Computed values

According to r²SCAN+rVV10, CsInBiSb3 (space group Pnma) has a modulus of rigidity (G) of 13 GPa and an E of 34 GPa.
At the r²SCAN level, Cs5SnP3 (space group P21/c) shows a modulus of rigidity (G) of 8 GPa and an E of 21 GPa.
According to r²SCAN, GaSnSbO6 (space group P42nm) has a modulus of rigidity (G) of 107 GPa and an E of 275 GPa.
According to r²SCAN, TiPdPb (space group P-4) has a modulus of rigidity (G) of 37 GPa and an E of 101 GPa.
At the r²SCAN level, monoclinic La2BiV3O12 (space group C2/c, No. 15) shows a modulus of rigidity (G) of 43 GPa and an E of 115 GPa.
At the r²SCAN+rVV10 level, Ru2TiSn (space group P63/mmc) shows a modulus of rigidity (G) of 47 GPa and an E of 130 GPa.
According to r²SCAN, trigonal KY2S3 (space group P-3m1, No. 164) has a modulus of rigidity (G) of 38 GPa and an E of 93 GPa.
According to r²SCAN+rVV10, tetragonal AgCuMgGeTe4 (space group I-4, No. 82) has a modulus of rigidity (G) of 17 GPa and an E of 45 GPa.
According to r²SCAN+U, triclinic AgFeV2O7 (space group P-1, No. 2) has a modulus of rigidity (G) of 37 GPa and an E of 97 GPa.
At the r²SCAN level, rhombohedral LaScSb2 (space group R-3m, No. 166) shows a modulus of rigidity (G) of 35 GPa and an E of 87 GPa.
According to r²SCAN, monoclinic Sr2Mg4InGa3N8 (space group P2/m, No. 10) has a modulus of rigidity (G) of 64 GPa and an E of 164 GPa.
At the r²SCAN level, hexagonal Au2TlSb (space group P-6m2, No. 187) shows a modulus of rigidity (G) of 19 GPa and an E of 52 GPa.
According to r²SCAN+rVV10, rhombohedral BiGeSe3 (space group R3m, No. 160) has a modulus of rigidity (G) of 10 GPa and an E of 28 GPa.
According to r²SCAN+U, Cs2Li3VO4 (space group Ibam) has a modulus of rigidity (G) of 24 GPa and an E of 62 GPa.
According to r²SCAN+rVV10, In3SbSe2 (space group I4/mmm) has a modulus of rigidity (G) of 29 GPa and an E of 75 GPa.
According to r²SCAN, hexagonal WSi (space group P-6m2, No. 187) has a modulus of rigidity (G) of 122 GPa and an E of 311 GPa.
According to r²SCAN+rVV10, orthorhombic BPH4 (space group Amm2, No. 38) has a modulus of rigidity (G) of 10 GPa and an E of 26 GPa.
At the PBEsol level, TiV2C3 (space group P-3m1) shows a modulus of rigidity (G) of 218 GPa and an E of 529 GPa.
According to r²SCAN, rhombohedral Pt16Sn16S15 (space group R3, No. 146) has a modulus of rigidity (G) of 58 GPa and an E of 149 GPa.
According to r²SCAN, tetragonal beta-Bi2O3 has a modulus of rigidity (G) of 30 GPa and an E of 70 GPa. Experimentally, Bi2O3 (β (tetragonal)) has a Young's modulus of 90 GPa (490 nm film on fused quartz, (021) oriented, nanoindentation).
According to r²SCAN, tetragonal LiHoMgWN4 (space group I-4, No. 82) has a modulus of rigidity (G) of 40 GPa and an E of 105 GPa.
According to r²SCAN+rVV10, LiYCd2Te4 (space group P-3m1) has a modulus of rigidity (G) of 12 GPa and an E of 33 GPa.
At the r²SCAN+rVV10 level, tetragonal ThPbSb (space group P4/nmm, No. 129) shows a modulus of rigidity (G) of 33 GPa and an E of 86 GPa.
According to r²SCAN, hexagonal TaNbMoB6 (space group P-6m2, No. 187) has a modulus of rigidity (G) of 190 GPa and an E of 472 GPa.